Calculated properties

Mg-Au-In compound Mg3Au2In in P4/mmm, #123, (101) facet, 9.4-Å-thick slab
functional: PBEsol
γ_surf: 1.0 J m⁻²

strontium ruthenium cobalt oxide Sr2RuCoO6 in C2/m, #12, neutral Co vacancy (V_Co), pure-element reservoirs, 40-atom supercell
functional: PBEsol
remark: doubtful
E_form: 2.7 eV

Ta-Nb-Ru compound Ta4Nb4Ru in I4/mmm, #139
functional: PBEsol
ΔEf: -0.1 eV atom⁻¹

titanium vanadium ruthenium oxide Ti2VRuO6 in R3, #146, neutral Ti vacancy (Vac_Ti) (site 2 of 2), 40-site supercell
functional: r2SCAN
average nearest-neighbor outward relaxation at the defect site: 0.107 Å
greatest distance moved by any host atom: 0.238 Å

CaBi2SnO6 in R3, neutral O vacancy (3-fold site), 40-atom cell
functional: r2SCAN50
computed largest energy gap near the Fermi level: 5.069 eV
computed energy of the lowest unoccupied state relative to the highest occupied state: 5.069 eV

V-Mo-Ru compound V3Mo2Ru in P4/mmm, #123, Ni substituting for Ru (Ni_Ru), 1-in-4 replacement
functional: optB88-vdW
electronic density of states near the Fermi level (within about 0.4 eV): 0.830 states/eV per atom

MgPd6Ga8, (10-11) film, about 12 Å thick (on the ordered crystal's own axes), with Al for the outermost Ga
functional: LDA
electronic density of states near the Fermi level (within about 0.2 eV): 0.301 states/eV per atom

Ti4RuFe3 in P4/mmm, (110) surface, 4.2 Å film
functional: r2SCAN+rVV10
workfunction: 4.4 eV

magnesium zinc tungsten oxide MgZn2WO6 in R3, #146, neutral Zn vacancy (V_Zn) (6-fold site), 40-site supercell
functional: PBEsol
remark: doubtful
net spin magnetic moment per cell: 2 μB

VSnS2Se2 in P-3m1, #164, Al substituting for Sn (Al_Sn), 1-in-4 replacement
functional: MACE-MPA-0 (machine-learned potential)
remark: doubtful: it includes the strain energy of another functional's geometry
energy of substitution: -1.5 eV

strontium tantalum oxide SrTa4O11 in P6_322, #182, Ge substituting for O (Ge_O) (site 3 of 3), 1-in-22 replacement
functional: r2SCAN
energy of substitution: 8.2 eV

titanium telluride Ti5Te4 in I4/m, #87
functional: PBEsol+SOC
electronic density of states near the Fermi level (within about 0.4 eV): 0.824 states/eV per atom

Pd3AgCu3AuIn4 in P3m1, #156
functional: SevenNet-0 (machine-learned potential)
remark: doubtful: the cell and its end members may not have kept one structure
excess enthalpy over a mechanical mixture of P3m1 Pd3AgCu4In4 and P3m1 Pd3AgAu4In4: 3.313 meV per atom

zirconium titanium nitride Zr2TiN3 in P-62c, #190
functional: HSE12
computed VBM–CBM gap: 0.0 eV

Ta3WCu4Al4 in Cm, neutral Ta vacancy (next to 7 Al, 5 Cu and 4 Ta), 36-atom cell
functional: LDA
electronic density of states near the Fermi level (within about 0.4 eV): 0.475 states/eV per atom

iridium palladium germanide IrPdGe2 in Pmn2_1, #31, (100) facet, 5.4-Å-thick slab
functional: HSE06
remark: doubtful: it includes the strain energy of another functional's geometry
γ_surf: 1.6 J m⁻²

beryllium cadmium mercury telluride BeCd2HgTe4 in Pmm2, #25, neutral Te vacancy (V_Te) (next to 1 Be), pure-element reservoirs, 32-atom supercell
functional: PBEsol
E_form: 1.9 eV

Rb2CdF4 in I4/mmm
functional: PBEsol
Debye characteristic temperature from elastic data: 240.6 K

scandium silicide Sc3Si in Pnma, #62, neutral Sc vacancy (V_Sc) (12-fold site), 32-site supercell
functional: HSEsol
electronic density of states near the Fermi level (within about 0.4 eV): 0.815 states/eV per atom

Nb2AlC MAX phase in P63/mmc, Br substituting for C, 1 in 8
functional: TM
remark: doubtful: it includes the strain energy of another functional's geometry
energy of substitution: 5.6 eV

calcium tantalum platinum germanide Ca2TaPt3Ge4 in C222, #21, Al substituting for Ge (Al_Ge) (site 3 of 3), 1-in-12 replacement
functional: r2SCAN+SOC
remark: doubtful: it includes the strain energy of another functional's geometry
energy of substitution: 0.6 eV

Ca-Ta-Ir compound CaTaIr in P4/nmm, #129, (101) facet, 3.7-Å-thick slab
functional: vdW-DF-C09
remark: doubtful: it includes the strain energy of another functional's geometry
γ_surf: 2.0 J m⁻²

Cs2Fe2TeI7 in P1, middle pair
functional: TASK
remark: not the ground state; doubtful: the run may have ended in a false, metastable or unconverged electronic or spin state
computed largest energy gap near the Fermi level: 0.247 eV
computed energy of the lowest unoccupied state relative to the highest occupied state: 0.245 eV

titanium tungsten boride TiWB2 in Pmc2_1, #26, (010) facet, 9.0-Å-thick slab
functional: r2SCAN
electronic density of states near the Fermi level (within about 0.2 eV): 0.466 states/eV per atom

Sr4SbAsBr2 in I-4m2, #119
functional: SevenNet-0 (machine-learned potential)
ΔEf: -1.5 eV atom⁻¹

Sc2VAlO6 in R3, Zn substituting for Al, 1 in 4
functional: r2SCAN
remark: doubtful
energy of substitution: 3.8 eV

Ag4SiCO6 in Pm, #6
functional: SevenNet-0 (machine-learned potential)
B0: 53 GPa

Ir-Ni compound Ir2Ni3 in R-3m, #166, (10-11) facet, 4.5-Å-thick slab
functional: PBEsol
net spin moment: 0.5 μB/atom

ordered W0.5Mo0.5 in P4/nmm, #129, neutral W vacancy (V_W) (site 1 of 2), 32-site supercell
functional: PBEsol
electronic density of states near the Fermi level (within about 0.4 eV): 0.546 states/eV per atom

Au4Cu2ZrPbTe8 in Amm2
functional: r2SCAN
electronic density of states near the Fermi level (within about 0.4 eV): 0.524 states/eV per atom
excess enthalpy over a mechanical mixture of I-42m Au2CuPbTe4 and I-42m Au2CuZrTe4: 0.616 meV per atom

KLaHfZrO6 in Cm
functional: vdW-DF2
remark: doubtful
hole eff. mass (directional harmonic avg.): 3.073 mₑ

chromium boride Cr3B2 in P4/mbm, #127, (101) facet, 5.1-Å-thick slab
functional: PBEsol
remark: doubtful
average nearest-neighbour interatomic distance: 1.975 Å
geometric slab thickness excluding atomic radii: 4.385 Å
shortest interatomic contact: 1.731 Å